{"compound": "monoclinic Ta2LuYO8", "space_group": "No. 5", "system": "substitutional hafnium impurity at the tantalum site (site 1 of 2), 1 of 4 replaced", "method": "PBE0", "remark": "doubtful: the moment doesn't fit the electron count, so bands are partly filled on this k-mesh", "calculated widest gap in the density of states around E_F [eV]": 4.916, "calculated HOMO-LUMO gap [eV]": 0.000, "net spin magnetic moment per cell [μB]": 0.750, "largest on-site spin moment [μB]": 0.261}
{"compound": "monoclinic ordered Ge0.25Si0.75O2", "space_group": "No. 5", "system": "neutral oxygen-site vacancy (site 2 of 4), supercell size: 24 atoms, reference: pure elements", "method": "GGA-PBEsol", "remark": "doubtful: it includes the strain energy of another functional's geometry", "formation energy E_f [eV]": 4.0}
{"compound": "(110)-oriented tetragonal Zr2CN surface", "space_group": "No. 123", "system": "6.9 Å thick", "method": "DFT-LDA", "work function φ [eV]": 3.4}
{"compound": "orthorhombic CuTi", "space_group": "No. 38", "method": "MS2", "electronic DOS in a window of about ±0.4 eV centered on the Fermi energy [states/eV per atom]": 0.969}